LAK on r2SCAN geometries predicts that a Zn atom (bonded to 4 O; 3.01 Å from the defect) at interstitial H (charge -1; as H on metal; nearest metals Zn at 1.6 Å, In at 2.5 Å, Zn at 2.7 Å, Zn at 3.0 Å and In at 3.1 Å) in low-density a-InGaZnO4 model with ρ = 4.75 g·cm⁻³ (remark: such values missed their lab check; a learned potential made the glass; usually not the lowest form at this charge; includes a lasting rearrangement of the glass) has a zinc-67 quadrupolar coupling C_Q of 18.2 MHz.